First-principles data

A substitutional Ta impurity at the Hf site (TaHf) in K2PtCl6-type Rb$_{2}$HfCl$_{6}$ (substituted fraction x = 1/4) was studied in DFT-r2SCAN, where its substitutional energy equals 3.49 eV.

Within DFT-r2SCAN, a substitutional Al impurity at the Mg site (AlMg) (site 4 of 5) in ordered Mg$_{3}$In$_{0.75}$Ga$_{0.25}$ (space group P4/mmm) (substituted fraction x = 1/48) is found to have a substitutional energy of 0.30 eV.

Within AM05, a substitutional Si impurity at the Ga site (SiGa) (site 3 of 7) in Ga$_{7}$PAs$_{5}$Sb (space group P1) (substituted fraction x = 1/14) (remark: doubtful: it includes the strain energy of another functional's geometry) is found to have a substitutional energy of 1.17 eV.

Within r2SCAN+SOC, a substitutional Ag impurity at the Pd site (AgPd) in ScPdP (space group P31m) (substituted fraction x = 1/9) (remark: doubtful: it includes the strain energy of another functional's geometry) is found to have a substitutional energy of 1.50 eV.

Y substituting for Sr (site 3 of 3) in Sr3Sc4O9 (space group R3) (1 in 6) was studied in DFT-HSE06 (remark: doubtful: it includes the strain energy of another functional's geometry), where its substitutional energy equals 0.08 eV.

Ta substituting for Ti (site 1 of 3) in Ti5C3Si2 (space group R-3m) (1 in 20) was studied in DFT (LDA) (remark: doubtful: it includes the strain energy of another functional's geometry), where its substitutional energy equals 0.10 eV.

Within DFT-r2SCAN, a substitutional Ru impurity at the Ir site (RuIr) in skutterudite IrAs$_{3}$ (substituted fraction x = 1/8) is found to have a substitutional energy of 0.90 eV.

Within DFT-r2SCAN, a substitutional Co impurity at the Ir site (CoIr) in Ti$_{6}$IrPd (space group Pm-3) (substituted fraction x = 1/4) is found to have a substitutional energy of 2.24 eV.

Within PET-OMat-S (machine-learned potential), a substitutional Mo impurity at the Sn site (MoSn) in chalcopyrite CdSnAs$_{2}$ (substituted fraction x = 1/8) is found to have a substitutional energy of 1.69 eV.

Within r2SCAN+rVV10, a substitutional La impurity at the Sc site (LaSc) in ScIrCoGa (space group F-43m) (substituted fraction x = 1/8) is found to have a substitutional energy of 2.94 eV.

Within DFT (LDA), a substitutional Si impurity at the P site (SiP) in RbAlPH (space group P6$_{3}$mc) (substituted fraction x = 1/18) (remark: doubtful: it includes the strain energy of another functional's geometry) is found to have a substitutional energy of 2.58 eV.

A substitutional Ru impurity at the Ge site (RuGe) in thortveitite-type Sc$_{2}$Ge$_{2}$O$_{7}$ (substituted fraction x = 1/6) was studied in r2SCAN+D3(BJ)-ATM, where its substitutional energy equals 4.12 eV.